{"compound": "trigonal Zn₂Rh₃Zr(10-10) surface", "space_group": "P-3m1", "system": "film thickness 3.8 Å", "method": "r2SCAN", "E_surf [J m⁻²]": 2.08}
{"compound": "cubic InPdPtY(110) surface", "space_group": "F-43m", "system": "film thickness 11.8 Å", "method": "PBEsol", "E_surf [J m⁻²]": 1.15}